DFT results

Q: What does r2SCAN+rVV10 give for the (11-20) surface plane of rhombohedral VWCN (space group R3m) (slab thickness = 7.5 Å)?
A: The calculated band gap is 0.00 eV.